DFT results

## Ag2 Cl2 F4 Pt1 [C2/m]
r2SCAN results
average volume per atom: 16.0 Å³ per atom

## K<sub>3</sub>LaCl<sub>6</sub> [P2<sub>1</sub>/c, #14]
r2SCAN+SOC results
spin-splitting energy ΔE (VB): 0.00 meV
spin-splitting parameter α of the valence band: 0.00 eV Å
conduction-band spin splitting: 0.00 meV
linear spin-splitting coefficient of the conduction band: 0.00 eV Å

## Fr<sub>2</sub>PuF<sub>6</sub> [P-3m1, #164]
HSE06 results
calculated bandgap: 3.98 eV

## Cs<sub>2</sub>RbMoBr<sub>6</sub> [Fm-3m, #225]
r2SCAN+U+rVV10 results
E_above_hull: 35 meV atom⁻¹
ρ: 4.03 g/cm3

## ordered Mg<sub>0.5</sub>Zn<sub>0.5</sub>Ga<sub>2</sub> [P-1, #2]
r2SCAN results
g(E<sub>F</sub>): 0.25 per eV per atom

## Mg<sub>2</sub>Co<sub>3</sub>Sn [R-3m, #166]
r2SCAN results
elastic tensor component C<sub>11</sub>: 191 GPa
elastic tensor component C<sub>12</sub>: 68.0 GPa
elastic tensor component C<sub>13</sub>: 52.2 GPa
elastic tensor component C<sub>33</sub>: 208 GPa
elastic tensor component C<sub>44</sub>: 55.1 GPa
elastic tensor component C<sub>14</sub>: 9.8 GPa

## K<sub>2</sub>Sn<sub>2</sub>S<sub>3</sub> [I2<sub>1</sub>3, #199]
r2SCAN+rVV10 results
splitting of the top two valence bands: 1.32 eV

## Ca<sub>3</sub>Cu<sub>3</sub>(AsO<sub>4</sub>)<sub>4</sub> [C2, #5]
r2SCAN results
m*<sub>h</sub>,b: 1.9 m0

## La<sub>2</sub>CuIn<sub>8</sub> [P4/mmm, #123]
r2SCAN results
ε<sub>2</sub>^inter(3 eV): 9.0
ε<sub>2</sub>^inter(5 eV): 6.3

## Na2LiScCl6 [R3]
r2SCAN results
m*<sub>DOS</sub> (electrons): 19 m0
effective DOS N<sub>c</sub> (T = 300 K): 2e+21 cm⁻³
gap to the next-higher conduction band: 0.00 eV
effective mass (holes): 4.4 m0
effective hole mass for density of states calculations: 5.9 m0
N<sub>v</sub> at 300 K: 3.6e+20 cm⁻³

## K2SBr2Cl4 [I4/m]
r2SCAN+SOC results
spin-splitting energy ΔE (VB): 0.00 meV
spin-splitting parameter α of the valence band: 0.00 eV Å
conduction-band spin splitting: 0.00 meV
linear spin-splitting coefficient of the conduction band: 0.00 eV Å

## Hf<sub>2</sub>BTe [R-3m, #166]
r2SCAN results
reflectance dip wavelength: 550 nm
reflectance at the dip: 35 %

## BaNi<sub>2</sub>Cu [R3m, #160]
r2SCAN results
Ni–Ni nearest-neighbor distance: 2.39 angstrom
NN Ni–Cu separation: 2.41 angstrom
NN Ba–Ni separation: 2.93 angstrom

## Y<sub>2</sub>OBr<sub>3</sub> [C2/m, #12]
HSE06 results
calculated E<sub>g</sub> (direct): 1.55 eV
calculated energy gap including spin-orbit interaction: 1.47 eV

## Al<sub>2</sub>O<sub>3</sub> [Pbca, #61]
r2SCAN results
effective mass of electrons: 0.40 m0

## Mn<sub>2</sub>UPuO<sub>8</sub> [Cmmm, #65]
r2SCAN+U results
average volume per atom: 12.6 Å³ per atom

## Cu<sub>2</sub>CdSnTe<sub>3</sub>S [Cm, #8], 119Sn Mössbauer spectroscopy
r2SCAN+rVV10 results
tin isomer shift referenced to SnO<sub>2</sub> or CaSnO<sub>3</sub>: 2.00 mm/s
quadrupole splitting (QS) at the Sn site: -0.31 mm/s
EFG tensor eigenvalue V<sub>zz</sub> for Sn: 3.73 ×10²¹ V/m²
asymmetry parameter of the electric field gradient at Sn: 0.02

## ramsdellite MnO<sub>2</sub>
r2SCAN+U shifted to the HSE06 gap results
photon energy at which the direct absorption coefficient reaches 1 μm⁻¹: 3.08 eV
calculated absorption onset energy minus bandgap: 0.04 eV
photon energy at which the direct absorption coefficient reaches 10 μm⁻¹: 3.65 eV
589 nm absorption coefficient due to k-conserving transitions: 0.00 per μm
ideal solar conversion efficiency of a 0.5 micron thick PV cell without phonon-assisted absorption: 3.6 %

## Ca<sub>4</sub>In<sub>2</sub>Sn<sub>5</sub> [P2/m, #10]
r2SCAN results
σ<sub>abs</sub>/V for a small spherical nanoparticle in water at λ = 400–700 nm: 17 μm²/μm³
σ<sub>abs</sub>/V for a small spherical nanoparticle in water at λ = 700–1350 nm: 2.9 μm²/μm³

## Rh<sub>12</sub>Ir<sub>3</sub>Cu [P4/mmm, #123]
r2SCAN results
average volume per atom: 13.7 Å³ per atom

## L11 PtCu [R-3m]
r2SCAN results
number of electrons in occupied 5d states per Pt atom: 9.1
band center ε_5d − E<sub>F</sub> of occupied Pt states: -3.49 eV
number of electrons in occupied 3d states per Cu atom: 9.8
band center ε_3d − E<sub>F</sub> of occupied Cu states: -2.35 eV

## W<sub>3</sub>Rh<sub>5</sub> [Cmmm, #65]
r2SCAN results
bare Drude plasma energy: 4.64 eV
minimum unscreened ħω_p over polarizations: 4.41 eV
energy of the lowest-lying plasmon: 10.05 eV
plasmonic quality factor −ε<sub>1</sub>/ε<sub>2</sub> at 633 nm: 0.14
solar-weighted absorptance of an optically thick sample: 32 %
daylight transmission at 10 nm thickness: 10 %

## Ba<sub>2</sub>LaAg<sub>5</sub>Se<sub>6</sub> [C2/m, #12]
r2SCAN+rVV10 results
barycentre of the filled part of the La 4f band referenced to the valence band edge E<sub>v</sub>: -1.42 eV
number of electrons in occupied 4p states per Se atom: 5.0
barycentre of the filled part of the Se 4p band referenced to the valence band edge E<sub>v</sub>: -2.45 eV

## BiSb<sub>3</sub>Te<sub>3</sub>S<sub>3</sub> [Cm, #8]
r2SCAN+rVV10 results
effective mass of electrons in the layer plane: 0.17 m0
m*<sub>DOS</sub> (electrons): 0.23 m0
effective DOS N<sub>c</sub> (T = 300 K): 2.7e+18 cm⁻³
gap to the next-higher conduction band: 0.61 eV
effective mass (holes): 0.24 m0
effective mass of holes within the layers: 0.24 m0